First-principles data

## Sc(acac)3 adsorbed on Al/Sc-terminated Al3Sc(111) precovered with 4.9 CH3 per nm², 2.03 nm² cell, acac: acetylacetonate
rev-vdW-DF2 results
remark: this method missed its lab check on clean surfaces
ΔE_ads (negative for stable adsorption): -1.45 eV

## cubic Y2O3 (space group Ia-3), Zr on Y's site next to a vacancy of Y, charge -2, on the Y site with 6 O at 2.28 Å and the Y site with 6 O at 2.25 to 2.33 Å
r2SCAN results
O Bader charge (one atom, 3.8 Å from the defect center): -1.45 e
O Bader charge (one atom, 4.1 Å from the defect center): -1.42 e
O Bader charge (one atom, 4.2 Å from the defect center): -1.42 e
q_Bader(Y) averaged over 2 atoms 4.6 Å from the defect center: 2.19 e
Y Bader charge (one atom, 5.2 Å from the defect center): 2.19 e

## aqueous In(OH)2(H2O)-OIn(OH)2(H2O) + Cl⁻ reaction (In–O cleavage, In2O3 cluster model), explicit solvation by 3 further H2O, 1 mol dm⁻³ etchant, mechanism in which the metal first coordinates the new ligand
ωB97M-V/SMD//B3LYP-D4 results
remark: this method missed its lab check; a structure keeps a stray imaginary mode; includes the metal's uptake of water; the metal may hold too few waters; forms with a further bridge, which can be much lower, were left out
electronic energy of the product complex relative to the isolated reactants: -88.6 kJ/mol

## MoP (space group P-6m2, #187), WC-type, uniaxial tension along [0001], other stress components relaxed
PBEsol results
remark: not checked against measurements; in r2SCAN an instability sets in before the peak
engineering strain at the peak of the tensile stress–strain curve: 37.5 %

## cubic In2O3 (space group Ia-3) in which Sc replaces 1.56% of the In atoms (4.8×10²⁰ cm⁻³), ordered array of neutral impurities, 6 nearest-neighbor O, pure host's r2SCAN lattice, local symmetry 2, spin-orbit coupling neglected
LAK on r2SCAN geometries results
remark: not checked against measurements; another form is close in energy, and other methods may prefer it
VBM shift upon doping, with host-core alignment: 0.000 eV
band-unfolding weight of the VBM state: 98 %
Sc contribution to the valence band maximum: 0.0 %
ΔE_C on doping (host-core aligned): 0.044 eV
spectral weight retained by the conduction band edge: 99 %
percentage contribution of scandium to the conduction band minimum (CBM): 0.3 %

## non-crystalline In–Ga–Zn oxide with [In]:[Ga]:[Zn] = 1:4:1, O atom (neighbours Ga at 1.87 Å (which has 4 O), Ga at 1.89 Å (5 O), Ga at 2.14 Å (6 O)), defect-free quenched configuration #6, spectral broadening 1 eV, measured ZnO peak used as the energy calibration standard
LAK with a full core hole on r2SCAN geometries results
remark: such values missed their lab check; a learned potential made the glass
O K-edge absorption threshold (taken at a cross-section of 0.25 Mb): 531.81 eV
center of gravity of the O K-edge absorption from 528 to 548 eV: 538.60 eV
position of the 1st of 3 absorption peaks at the O K edge: 533.7 eV
energy of the 2nd of 3 maxima in the oxygen K-edge X-ray absorption spectrum: 539.3 eV
energy of the 3rd of 3 peaks in the O K-edge XAS spectrum: 546.6 eV

## wurtzite AlN (space group P63mc), Li on Al's site next to Zn on Al's site, charge 0, spin 3/2, about Cs symmetry, nucleus: N with 2 Al at 1.86 Å, 1 Li at 1.96 Å and 1 Zn at 2.04 Å, 3.46 Å from the atom with the most spin
r2SCAN on HSE06 geometries results
¹⁴N nuclear quadrupole coupling constant: 4.97 MHz
net unpaired spin inside the atomic Voronoi polyhedron: 0.655 electrons

## clean Si(001)-2×1, band of the bend of GeH bonded to three Si (2 modes per cell) at the reacting site after the step NH3(g) → NH2* + H* (at neighbouring atoms of two dimers in one row (bare Ge and bare Ge)), 2.4 nm² cell
PBEsol results
remark: not checked against measurements; the product may have lower forms; rough, from few k-points
in-plane IR intensity per cell (x + y): 790 km/mol

## GaSe-type Ga2SeTe bilayer in AbbA BaaB stacking with the layers facing each other through their Se planes, each layer Se-Ga-Ga-Te from the interface outward, stacking written from the bottom layer up, anion sites capitalized
optB86b-vdW results
remark: not checked against measurements
valence band maximum with respect to the top-surface vacuum level: -5.152 eV
conduction-band minimum (CBM) measured from the upper-surface vacuum level: -4.117 eV

## amorphous In-Ga oxide (In:Ga = 3:1), O atom (bonded to 3 In and 1 Ga; 2.92 Å from the defect) at an O vacancy (charge 0; the missing O was bonded to 3 In and 1 Ga; nearest metals Ga at 1.6 Å, In at 2.0 Å, In at 2.3 Å, In at 2.7 Å and Ga at 3.4 Å)
LAK on r2SCAN geometries results
remark: such values missed their lab check; a learned potential made the glass; it may ionize in a larger cell
¹⁷O quadrupole coupling constant (C_Q): 1.64 MHz

## bare Al(111), ordered monolayer of the sulfonic acid C4H10O3S (R-SO3H → RSO3* + ½ H2, R = butyl), 4.15 molecules per nm², 2 per cell
rev-vdW-DF2 results
remark: this kind of calculation missed its lab check
height of the monolayer's topmost atom above that of the uncoated surface, excluding hydrogen atoms: 7.2 angstrom

## Y substituting for Hf at the 180° domain wall on (010) in ferroelectric orthorhombic (Pca2_1) HfO2, tetragonal pattern retained, polar layers in registry, -2% biaxial strain perpendicular to the polar axis, charge state -1, defect at fractional (0, 0, 0) of the non-polar parent, 52 Å² of wall area per defect, wall motion with oxygen remaining inside its cation tetrahedron
LDA on r2SCAN+rVV10 geometries results
remark: not checked against measurements; uncorrected for its images' field, which can attract the wall
largest overall uphill energy for the domain wall to get past the defect, easier of the two directions: 0.507 eV
overall DW propagation barrier across the defect site (harder direction): 0.776 eV

## Co (space group P63/mmc), (2-1-10) surface, unreconstructed, terrace ending in a close pair of planes, vicinal to (10-10), lowest-energy edge termination in PBEsol, whose least coordinated atom is Co with 7 neighbours
RPBE on rescaled PBEsol geometries results
remark: not checked against measurements
vacuum work function: 4.2 eV
lab value: Co (phase not stated): work function = 5 eV (typical literature value)

## Mg3CdTe4 (space group P-43m, #215), Sn_Te defect, ordered alloy
r2SCAN+rVV10 with HSE06 band edges results
remark: spin-orbit coupling matters here, and is left out; a charge may not be stable; the host's gap may be too narrow
trap level E_t − E_v (1-/2-): 2.46 eV
trap depth E_c − E_t (1-/2-): 0.30 eV

## C (space group Fd-3m, #227), Al_C-Va_C, net magnetization 1 μB (q = -2), 0 μB (q = -3)
r2SCAN results
remark: an unsure charge correction; such values missed their lab check
effective harmonic phonon energy of the q = -2 potential energy curve in the -2/-3 configuration coordinate diagram: 92 meV
reorganization energy in charge state -3, from the optimized geometry of charge state -2: 0.03 eV
S (q = -3, from the q = -2 geometry): 0.33
effective harmonic phonon energy of the q = -3 potential energy curve in the -2/-3 configuration coordinate diagram: 98 meV
PL FWHM (0 K, electron capture, initial charge -2): 0.14 eV

## otherwise clean InP(111)A (2×2), reaction H* + H* → H2(g) (recombinative desorption) at two bonded surface atoms (In-H and P-H), lateral cell area of 1.80 nm²
transition-state theory on HSE06-D3(BJ)//r2SCAN+rVV10 results
remark: r2SCAN+rVV10 missed its lab check on barriers; a higher saddle may lie on the way
log10 of the rate constant in s⁻¹ at 400 °C: 1.4
log10 of the rate constant in s⁻¹ at 550 °C: 3.6
log10 of the rate constant in s⁻¹ at 700 °C: 5.1

## protonolysis reaction ScH2Cl(g) + H2(g) → ScH3(g) + HCl(g)
ωB97M-V//ωB97X-D3(BJ) results
remark: this method missed its lab check on transition metals' reaction enthalpies
enthalpy of reaction at 298 K: 215.5 kJ/mol
reaction Gibbs energy Δ_rG at 100 °C and 1 bar: 212.2 kJ/mol
reaction Gibbs energy Δ_rG at 200 °C and 1 bar: 211.5 kJ/mol
reaction Gibbs energy Δ_rG at 300 °C and 1 bar: 211.0 kJ/mol
reaction Gibbs energy Δ_rG at 400 °C and 1 bar: 210.5 kJ/mol

## Cl/Si0.5Ge0.5(100)-(2×1) at a coverage of 1 Cl per dimer atom, one impact of a neutral 25 eV H atom, perpendicular incidence, target point 0.1 Å from the highest Si, line 0.64 Å from Cl lying 1.9 Å above the top and 0.10 Å from Si lying at the top, substrate at 0 K, snapshot at the projectile's force maximum
r2SCAN+rVV10 on r2SCAN geometries results
remark: not checked against measurements; one trajectory, not a mean
potential energy relative to the slab at rest and the projectile at infinity: 9.15 eV

## low quartz (SiO2), Sn_Si-Va_Si, net magnetization 0 μB (q = -2), 1 μB (q = -3)
DD-r2SCAN results
remark: the same atoms are lower as another defect; a lower electronic state was found; it has rearranged away from the named sites; one charge is never the lowest (negative U); an unsure charge correction; one vibration describes it poorly; from an extrapolated curve; such values missed their lab check
S (q = -3, from the q = -2 geometry): 52

## α-Al2O3, Va_O-Va_O, net magnetization 0 μB (q = +2), 1 μB (q = +1)
HSE06 results
trap level E_t − E_v (2+/1+): 3.77 eV
trap depth E_c − E_t (2+/1+): 4.35 eV

## luzonite Ga3AlAs4 (space group P-43m), Au on Al's site, an ordered alloy
DD-RSH-CAM results
zero-phonon transition energy for electron capture by the q = -1 defect: 1.04 eV
lattice relaxation energy for electron capture by the -1 charge state: 0.17 eV
average phonon energy for electron capture in charge state -1: 20 meV
lower limit of the Huang-Rhys parameter for electron capture at q = -1: 8.2
classical barrier for electron capture by multiphonon emission at a center of charge -1: 1.12 eV
PL band maximum ħω_max for radiative capture of a CBM electron in charge state -1: 0.87 eV

## amorphous In-Zn-O with In:Zn = 1:1, O atom (bonded to 1 In and 3 Zn; 3.65 Å from the defect) at interstitial H (charge -1; as H on metal; nearest metals Zn at 1.7 Å, Zn at 1.7 Å, Zn at 2.1 Å, In at 3.4 Å and Zn at 3.5 Å)
r2SCAN results
remark: such values missed their lab check; a learned potential made the glass; usually not the lowest form at this charge; includes a lasting rearrangement of the glass
¹⁷O quadrupole coupling constant (C_Q): 1.70 MHz
asymmetry parameter η of the electric field gradient tensor: 0.77

## GaN(0001), with three F for every four top Ga atoms, ligand transfer F* + AlCl(CH3)2 → CH3* + AlFCl(CH3), which hands CH3 to a top Ga atom (originally bonded to 3 N and 3 F), 1.40 nm² cell
transition-state theory on rev-vdW-DF2//r2SCAN+rVV10 results
remark: r2SCAN+rVV10 missed its lab check on barriers; a barrierless path may exist; a bond has opened before the start, over an unknown barrier; other bonds change too; the polar slab has an unscreened field; the products lie above the transition state
log10 of the rate coefficient in s⁻¹ for crossing the activation barrier from the adsorbed state, 150 °C: 10.3
log10 of the rate coefficient in s⁻¹ for crossing the activation barrier from the adsorbed state, 250 °C: 10.7
log10 of the rate coefficient in s⁻¹ for crossing the activation barrier from the adsorbed state, 350 °C: 11.0

## gaseous Cr(CO)4(PH3), name: tetracarbonyl(phosphine)chromium
PBE0-D3(BJ)//ωB97X-D3(BJ) results
remark: not checked against measurements; the double hybrid and the other functionals disagree
vertical ionisation energy (VIE): 7.62 eV